Computed values

We ran r2SCAN+rVV10 on rescaled rev-vdW-DF2 geometries on a layer of atomic H on the ferromagnetic Co(0001) surface (H at a coverage of 14.7 × 10¹⁸ atoms m⁻²) (remark: the same calculation in rev-vdW-DF2 missed its lab check on pure metals) and found that its mean adsorption energy per H atom (H taken from gaseous ½ H2, negative if exothermic) is -0.51 eV.